Formula	System	Theory	Remark	Occupied defect-level position referred to E_CBM (Kohn-Sham), q = -1, as a hydroxyl beside two trapped electrons [eV]
amorphous indium gallium tin oxide (In:Ga:Sn = 1:1:1 in atomic ratio) with interstitial hydrogen	mean over sites	hybrid DFT (HSE06)	a learned potential made the glass; not checked against measurements; leaves out levels buried in the valence band, so may be too shallow; some of its traps are shallow in r2SCAN, and may ionise in a larger cell	-0.89